DFT results

A Sr dopant on a Hf site (Sr_Hf) in ferroelectric orthorhombic HfO2 (charge -1, spin 1/2, about C1 symmetry, nucleus: Hf with 7 O at 2.02 to 2.24 Å, 2.08 Å from the atom with the most spin) was studied in PBEsol on HSE06 geometries (remark: this charge is never the stable one; the electron may be partly the host's own), where its atomic spin population (Voronoi partitioning) equals -0.009 electrons. Within HSE06, B on C's site next to Be on Si's site in 4H-SiC (P63mc) (4H polytype, charge -2, spin 1/2, on the hexagonal site of Si and the quasi-cubic site of C, about Cs symmetry, nucleus: Si with 3 C at 1.89 to 1.91 Å and 1 B at 1.91 Å, 1.91 Å from the atom with the most spin, mean of 2 alike) is found to have an atomic spin population (Voronoi partitioning) of 0.020 electrons, a Ns↑ − Ns↓ in the atom's PAW sphere of -0.002 electrons, a PAW-sphere p spin population of the atom of -0.002 electrons and a d-orbital spin population in the atom's PAW sphere of 0.009 electrons.